crystal; space group; method; remark; decomposition energy for Se(s) loss [eV per Se atom]
SrGa2Se4 (strontium selenogallate); Cccm, no. 66; r²SCAN; the crystal is unstable; 1.13